DFT results

adjacent substitutional niobium (on the tungsten site) and carbon (on the sulfur site) in free-standing monolayer 2H-WS<sub>2</sub> was studied in rev-vdW-DF2 (remark: a lower bound, as the guest's own compounds aren't counted; not checked against measurements), where its formation energy when neutral (W-rich, with Nb from bcc Nb and C from graphite) equals 1.99 eV and its formation energy when neutral (S-rich, with Nb from bcc Nb and C from graphite) equals 0.74 eV.
Mg substituting for Mo in free-standing monolayer 2H-MoSe<sub>2</sub> was studied in HSE06 (remark: not checked against measurements), where its neutral defect formation energy referenced to hcp Mg and bcc Mo equals 3.33 eV.
Cl adatom on free-standing monolayer GaTe was studied in HSE06 (remark: not checked against measurements), where its neutral defect formation energy referenced to Cl<sub>2</sub> gas equals 0.13 eV.
Within rev-vdW-DF2, an adatom of Si on free-standing monolayer WSi2N4 (remark: not checked against measurements) is found to have a formation energy when neutral (from diamond-structure Si) of 3.83 eV.
Within HSE06, P_S in freestanding 1L MoS<sub>2</sub> (2H phase, biaxial strain ε = −2%) (remark: not checked against measurements) is found to have a formation energy when neutral (from black P and α-S) of 2.22 eV.
Within HSE06, Cl on N's site beside Cl on N's site in free-standing monolayer h-BN (remark: not checked against measurements) is found to have a formation energy when neutral (from Cl2 gas and N2 gas) of 7.94 eV.
Within r²SCAN+rVV10, In adatom on free-standing monolayer GaSe (remark: not checked against measurements) is found to have an energy of formation when neutral, from solid indium of 1.81 eV.
monolayer penta-PdSe<sub>2</sub> (free-standing) containing Nb_Pd was studied in HSE06 (remark: a hybrid suits the metal reservoir poorly; not checked against measurements), where its formation energy when neutral (from bcc Nb and fcc Pd) equals 0.86 eV.